{"compound": "Ba4La4AlTi7O21N3", "space_group": "P1", "system": "gap: HSE06", "method": "r2SCAN with the gap of HSE06, with independent particles", "thickness for OD 3 at 193 nm [nm]": 93, "film n at 193 nm": 2.20, "imaginary part of the film's refractive index at 193 nm": 1.13}
{"compound": "ReB3", "space_group": "P-6m2", "system": "gap: HSE06", "method": "r2SCAN, with independent particles", "thickness for OD 3 at 193 nm [nm]": 62, "film n at 193 nm": 2.26, "imaginary part of the film's refractive index at 193 nm": 1.67}
{"compound": "Bi2SnS4", "space_group": "Pnma", "system": "gap: HSE06", "method": "r2SCAN with the gap of HSE06, with independent particles", "thickness for OD 3 at 193 nm [nm]": 52, "film n at 193 nm": 1.14, "imaginary part of the film's refractive index at 193 nm": 2.15}
{"compound": "LaIr2B2", "space_group": "Fddd", "system": "gap: HSE06", "method": "r2SCAN, with independent particles", "thickness for OD 3 at 193 nm [nm]": 58, "film n at 193 nm": 2.19, "imaginary part of the film's refractive index at 193 nm": 1.81}
{"compound": "Mo3O3N", "space_group": "P63/m", "system": "gap: HSE06", "method": "r2SCAN, with independent particles", "thickness for OD 3 at 193 nm [nm]": 79, "film n at 193 nm": 2.33, "imaginary part of the film's refractive index at 193 nm": 1.31}
{"compound": "Ta2ReRh", "space_group": "Fm-3m", "system": "gap: HSE06", "method": "r2SCAN, with independent particles", "thickness for OD 3 at 193 nm [nm]": 35, "film n at 193 nm": 2.03, "imaginary part of the film's refractive index at 193 nm": 3.00}
{"compound": "La2Pd11Ga3Th4O10", "space_group": "Cmcm", "system": "gap: HSE06", "method": "r2SCAN, with independent particles", "thickness for OD 3 at 193 nm [nm]": 94, "film n at 193 nm": 2.17, "imaginary part of the film's refractive index at 193 nm": 1.11}
{"compound": "LaRu2RhB2", "space_group": "Cmmm", "system": "gap: HSE06", "method": "r2SCAN, with independent particles", "thickness for OD 3 at 193 nm [nm]": 52, "film n at 193 nm": 1.96, "imaginary part of the film's refractive index at 193 nm": 2.02}
{"compound": "NiO2", "space_group": "C2/m", "system": "gap: HSE06", "method": "r2SCAN with the gap of HSE06, with independent particles", "thickness for OD 3 at 193 nm [nm]": 51, "film n at 193 nm": 1.35, "imaginary part of the film's refractive index at 193 nm": 2.15}
{"compound": "YIrCu", "space_group": "Imma", "system": "gap: HSE06", "method": "r2SCAN, with independent particles", "thickness for OD 3 at 193 nm [nm]": 57, "film n at 193 nm": 1.38, "imaginary part of the film's refractive index at 193 nm": 1.92}
{"compound": "DyLu3Hg4", "space_group": "Im-3m", "system": "gap: HSE06", "method": "PBEsol, with independent particles", "thickness for OD 3 at 193 nm [nm]": 56, "film n at 193 nm": 1.32, "imaginary part of the film's refractive index at 193 nm": 1.97}
{"compound": "BaIr3Al4", "space_group": "P4/mmm", "system": "gap: HSE06", "method": "r2SCAN, with independent particles", "thickness for OD 3 at 193 nm [nm]": 93, "film n at 193 nm": 1.22, "imaginary part of the film's refractive index at 193 nm": 1.19}
{"compound": "TiTaB2", "space_group": "Pmc21", "system": "gap: HSE06", "method": "PBEsol, with independent particles", "thickness for OD 3 at 193 nm [nm]": 47, "film n at 193 nm": 2.09, "imaginary part of the film's refractive index at 193 nm": 2.22}
{"compound": "LiZnTiVN4", "space_group": "Pc", "system": "gap: HSE06", "method": "r2SCAN with the gap of HSE06, with independent particles", "thickness for OD 3 at 193 nm [nm]": 58, "film n at 193 nm": 2.25, "imaginary part of the film's refractive index at 193 nm": 1.79}
{"compound": "YAlGe", "space_group": "Cmcm", "system": "gap: HSE06", "method": "r2SCAN, with independent particles", "thickness for OD 3 at 193 nm [nm]": 44, "film n at 193 nm": 1.19, "imaginary part of the film's refractive index at 193 nm": 2.50}
{"compound": "YOs2Ge2", "space_group": "I4/mmm", "system": "gap: HSE06", "method": "PBEsol, with independent particles", "thickness for OD 3 at 193 nm [nm]": 48, "film n at 193 nm": 2.34, "imaginary part of the film's refractive index at 193 nm": 2.15}
{"compound": "YPt2CdBi2", "space_group": "I-42d", "system": "gap: HSE06", "method": "r2SCAN+rVV10, with independent particles", "thickness for OD 3 at 193 nm [nm]": 48, "film n at 193 nm": 1.54, "imaginary part of the film's refractive index at 193 nm": 2.27}
{"compound": "Pt2ThSe4", "space_group": "I41/a", "system": "gap: HSE06", "method": "r2SCAN+rVV10 with the gap of HSE06, with independent particles", "thickness for OD 3 at 193 nm [nm]": 51, "film n at 193 nm": 2.30, "imaginary part of the film's refractive index at 193 nm": 2.05}
{"compound": "TaVP4", "space_group": "Cm", "system": "gap: HSE06", "method": "r2SCAN, with independent particles", "thickness for OD 3 at 193 nm [nm]": 37, "film n at 193 nm": 1.96, "imaginary part of the film's refractive index at 193 nm": 2.82}
{"compound": "Ta5Sn2Ge", "space_group": "I4/mcm", "system": "gap: HSE06", "method": "r2SCAN, with independent particles", "thickness for OD 3 at 193 nm [nm]": 48, "film n at 193 nm": 2.30, "imaginary part of the film's refractive index at 193 nm": 2.18}
{"compound": "Sc2SnSe4", "space_group": "R-3m", "system": "gap: HSE06", "method": "r2SCAN+rVV10 with the gap of HSE06, with independent particles", "thickness for OD 3 at 193 nm [nm]": 58, "film n at 193 nm": 1.23, "imaginary part of the film's refractive index at 193 nm": 1.92}
{"compound": "BaOs2As2", "space_group": "I4/mmm", "system": "gap: HSE06", "method": "r2SCAN, with independent particles", "thickness for OD 3 at 193 nm [nm]": 59, "film n at 193 nm": 2.09, "imaginary part of the film's refractive index at 193 nm": 1.77}